First-principles data

La3GeS2 (P-3m1), (11-20) surface, 8.5 Å film by SOGGA => density of states within about 0.2 eV of the Fermi energy 0.555 states/eV per atom
Al<sub>2</sub>PdTi<sub>3</sub> (Cmmm, orthorhombic) by r2SCAN meta-GGA => volume 15.7 Å³/atom
IrMnCrSi (110) surface (F-43m, cubic), 8.2 Å film by r2SCAN meta-GGA (remark: doubtful: it includes the strain energy of another functional's geometry) => surface energy 2.22 J/m²
V<sub>2</sub>MgO<sub>4</sub> (I4<sub>1</sub>/amd, tetragonal), substitutional aluminum impurity at the magnesium site (Al<sub>Mg</sub>), 1 in 4 by r2SCAN+D3(BJ)-ATM (remark: not the ground state) => density of states within about 0.4 eV of the Fermi energy 0.386 states/eV per atom, spin polarisation near the Fermi level 99.84 %, total spin moment per cell 17 μB, largest local spin magnetic moment μ<sub>spin</sub> 1.732 μB
MnBaP (100) surface (P4/nmm, tetragonal), 7.5 Å film by HSE06 hybrid DFT => computed band gap 0.00 eV
OsAcRb<sub>2</sub>O<sub>6</sub> (Fm-3m, cubic), substitutional chlorine impurity at the oxygen site (ClO), 4.17% Cl by v2-sregTM => density of states within about 0.4 eV of the Fermi energy 0.516 states/eV per atom
Ga<sub>4</sub>Pt<sub>4</sub>Ca<sub>3</sub> (I-42m, tetragonal), substitutional mercury impurity at the gallium site (HgGa), 1 in 12 by PET-OMat-S (machine-learned potential) => substitution energy E<sub>sub</sub> 1.14 eV
ordered Sr<sub>0.75</sub>Ca<sub>0.25</sub>S (P4/mmm, tetragonal), substitutional nitrogen impurity at the sulfur site (NS) (next to 6 Sr), 1 in 16 by HSE06 hybrid DFT (remark: doubtful) => computed largest E<sub>g</sub> near the Fermi energy 2.026 eV
ZnSr<sub>2</sub>NAs (P2<sub>1</sub>/m, monoclinic) by PBEsol+U => computed minimum direct band gap 0.719 eV
Sn<sub>2</sub>BeMgAs<sub>4</sub> (100) surface (I-4, tetragonal), 11.6 Å film by r2SCAN meta-GGA => ionization potential 4.79 eV
tricalcium dinitride (Ca<sub>3</sub>N<sub>2</sub>) (P-3m1, trigonal), (11-20) surface, 11.5 Å film by DFT (PBEsol) => ionization potential 2.89 eV
Na2TiTeO6 (R-3) by HISS => computed band gap 4.50 eV
In2Al2NP3 (P3m1), (11-20) surface, 3.8 Å film by HSE06 hybrid DFT => electron affinity (EA) 3.18 eV
Ga<sub>2</sub>NAs (Pm, monoclinic), neutral vacancy on the arsenic sublattice (VAs) (site 3 of 3), 24-atom cell by r2SCAN+D3(BJ) => density of states within about 0.4 eV of the Fermi energy 0.129 states/eV per atom
ordered In<sub>0.4</sub>Al<sub>0.6</sub>As<sub>0.6</sub>Sb<sub>0.4</sub> (Imm2, orthorhombic), neutral antimony-on-aluminum antisite defect (SbAl) (site 3 of 3), 50-atom cell by HSE06 hybrid DFT => computed largest E<sub>g</sub> near the Fermi energy 0.582 eV, computed occupied-unoccupied gap 0.582 eV
Fe<sub>6</sub>MnGe<sub>6</sub> (P6/mmm, hexagonal) by MACE-MPA-0 (machine-learned potential) => incompressibility 123 GPa
Zn<sub>4</sub>NiPtLa<sub>2</sub> (Amm2, orthorhombic) by HSE06 hybrid DFT => computed band gap 0.00 eV
ZnTi<sub>2</sub>O (110) surface (Cmcm, orthorhombic), 8.7 Å film by HSE12s => density of states within about 0.2 eV of the Fermi energy 0.453 states/eV per atom
In<sub>4</sub>Ti<sub>2</sub>Dy (I4/mmm, tetragonal) by DFT (PBEsol) => density of states within about 0.4 eV of the Fermi energy 1.542 states/eV per atom, spin polarisation near the Fermi level -40.62 %, largest local spin magnetic moment μ<sub>spin</sub> 4.659 μB
Sn<sub>2</sub>PbS<sub>2</sub>Se (110) surface (Cmc2<sub>1</sub>, orthorhombic), 5.7 Å film by r2SCAN meta-GGA => surface energy 0.07 J/m²
YCuP, (11-20) film, about 8 Å thick (on the ordered crystal's own axes), with Co for the outermost Cu by HSE06 hybrid DFT (remark: doubtful) => workfunction 3.67 eV
RuLaGe<sub>3</sub> (I4mm, tetragonal) by DFT (PBEsol) => E<sub>form</sub> -0.67 eV/atom
TaZrC<sub>2</sub> (010) surface (Pmmn, orthorhombic), 4.6 Å film by BLYP => workfunction 2.77 eV
CaPt2GeSi (P4/nmm), neutral Pt interstitial, 30-atom cell by r2SCAN meta-GGA => displacement d<sub>max</sub> of the most displaced host atom 0.484 Å
AgPd<sub>2</sub>Y<sub>4</sub> (R-3m, rhombohedral), substitutional cobalt impurity at the palladium site (CoPd), 1 in 8 by HSE06 hybrid DFT => substitution energy E<sub>sub</sub> 2.28 eV
Cu<sub>3</sub>SrSi<sub>2</sub> (10-10) surface (P6<sub>3</sub>/mmc, hexagonal), 10.4 Å film by DFT (PBEsol) => density of states within about 0.2 eV of the Fermi energy 0.372 states/eV per atom
Sc<sub>2</sub>O (11-20) surface (P-3m1, trigonal), 6.4 Å film by vdW-DF3-opt1 (remark: doubtful: it includes the strain energy of another functional's geometry) => surface energy 1.45 J/m²
calcium disilicide (CaSi<sub>2</sub>) (I4<sub>1</sub>/amd, tetragonal), substitutional barium impurity at the calcium site (BaCa), 1 in 10 by HSE06 hybrid DFT (remark: doubtful: it includes the strain energy of another functional's geometry) => substitution energy E<sub>sub</sub> 0.25 eV
ordered Ga<sub>0.5</sub>Al<sub>0.5</sub>As (P3m1, trigonal), neutral vacancy on the arsenic sublattice (VAs) (site 5 of 6), 48-atom cell, from the pure elements by r2SCAN+D3(BJ)-ATM (remark: doubtful: it includes the strain energy of another functional's geometry) => defect formation energy 4.50 eV
ScSbTe<sub>3</sub> (010) surface (Pnma, orthorhombic), 4.2 Å film by BEEF-vdW (remark: doubtful: it includes the strain energy of another functional's geometry) => surface energy 0.27 J/m²
SnZnCs<sub>2</sub>Te<sub>2</sub>Se<sub>2</sub> (C2, monoclinic) by r2SCAN meta-GGA => shear sound speed (polycrystalline) 1.427 km s⁻¹, elastic Debye temperature θ<sub>D</sub> 143.0 K
Al<sub>8</sub>AuPd<sub>7</sub> (Cm, monoclinic) by BEEF-vdW (remark: doubtful: the cell and its end members may not have kept one structure) => formation energy referenced to the Pnma phases of AuAl and PdAl -5.860 meV per atom